Computed values

Pb$_2$BeSSe$_2$ in I4mm
functional: DFT (r2SCAN)
E$_f$: -0.5 eV/atom